chalcopyrite AgAlS2 / a fit to the RPA's screening (on r2SCAN's bands) / inverse screening length μ: 1.27 Å⁻¹
calcite-type GaBO3 [R-3c] / a fit to the RPA's screening (on r2SCAN's bands) / inverse screening length μ: 1.54 Å⁻¹
Na3AlAs2 [Ibam] / a fit to the RPA's screening (on r2SCAN's bands) / inverse screening length μ: 1.05 Å⁻¹
Na3GeTaSi3O12 [Ia-3] / a fit to the RPA's screening (on r2SCAN's bands) / inverse screening length μ: 1.40 Å⁻¹
Ag2ZnGeTe4 [I-4] / a fit to the RPA's screening (on r2SCAN's bands) / inverse screening length μ: 1.15 Å⁻¹
ZnInAsTe [I212121] / a fit to the RPA's screening (on r2SCAN's bands) / inverse screening length μ: 1.16 Å⁻¹
Mg4Se3S [R3m] / a fit to the RPA's screening (on r2SCAN's bands) / inverse screening length μ: 1.15 Å⁻¹
Hf(CN2)2 [Pbcn] / a fit to the RPA's screening (on r2SCAN's bands) / inverse screening length μ: 1.19 Å⁻¹
olivine-type CaYGaO4 / a fit to the RPA's screening (on r2SCAN's bands) / inverse screening length μ: 1.39 Å⁻¹
KGe2N3 [Cmc2_1] / a fit to the RPA's screening (on r2SCAN's bands) / inverse screening length μ: 1.38 Å⁻¹
LiSrAs [Pnma] / a fit to the RPA's screening (on r2SCAN's bands) / inverse screening length μ: 1.17 Å⁻¹
Sr2CaAlO4F [Fmmm] / a fit to the RPA's screening (on r2SCAN's bands) / inverse screening length μ: 1.43 Å⁻¹
CuMg2AlSe4 [I-42m] / a fit to the RPA's screening (on r2SCAN's bands) / inverse screening length μ: 1.18 Å⁻¹
ScO2 [C2/m] / a fit to the RPA's screening (on r2SCAN's bands) / inverse screening length μ: 1.50 Å⁻¹
Cs2Se5 [P2_12_12_1] / a fit to the RPA's screening (on r2SCAN's bands) / inverse screening length μ: 1.14 Å⁻¹
hexagonal La2O2S / a fit to the RPA's screening (on r2SCAN's bands) / inverse screening length μ: 1.36 Å⁻¹
tetragonal TlInSe2 [I4/mcm] / a fit to the RPA's screening (on r2SCAN's bands) / inverse screening length μ: 1.19 Å⁻¹
In2SiTe6 [C2/c] / a fit to the RPA's screening (on r2SCAN's bands) / inverse screening length μ: 1.09 Å⁻¹
ZrGeTe4 [Cmc2_1] / a fit to the RPA's screening (on r2SCAN's bands) / inverse screening length μ: 1.21 Å⁻¹
PrVO4 [I41/amd] / a fit to the RPA's screening (on r2SCAN's bands) / inverse screening length μ: 1.33 Å⁻¹
Sr2BeSi2O7 [P-42_1m] / a fit to the RPA's screening (on r2SCAN's bands) / inverse screening length μ: 1.43 Å⁻¹
Ga2TeSe2 [I4_1md] / a fit to the RPA's screening (on r2SCAN's bands) / inverse screening length μ: 1.16 Å⁻¹
Al2TeS2 [I41md] / a fit to the RPA's screening (on r2SCAN's bands) / inverse screening length μ: 1.19 Å⁻¹
CdGa4Sb4Se [R3m] / a fit to the RPA's screening (on r2SCAN's bands) / inverse screening length μ: 1.14 Å⁻¹
luzonite-type InGa3P4 [P-43m] / a fit to the RPA's screening (on r2SCAN's bands) / inverse screening length μ: 1.22 Å⁻¹
phenakite-type BeP2N4 / a fit to the RPA's screening (on r2SCAN's bands) / inverse screening length μ: 1.47 Å⁻¹
Ti2Sn3O10 [Cmm2] / a fit to the RPA's screening (on r2SCAN's bands) / inverse screening length μ: 1.42 Å⁻¹
MgHgSe2 [I-42d] / a fit to the RPA's screening (on r2SCAN's bands) / inverse screening length μ: 1.15 Å⁻¹
Al2WO6 [P4_2/mnm] / a fit to the RPA's screening (on r2SCAN's bands) / inverse screening length μ: 1.44 Å⁻¹
LaSbS3 [Pnma] / a fit to the RPA's screening (on r2SCAN's bands) / inverse screening length μ: 1.25 Å⁻¹
MgZn2S3 [Cmc2_1] / a fit to the RPA's screening (on r2SCAN's bands) / inverse screening length μ: 1.25 Å⁻¹
zinc blende ZnSe / a fit to the RPA's screening (on r2SCAN's bands) / inverse screening length μ: 1.22 Å⁻¹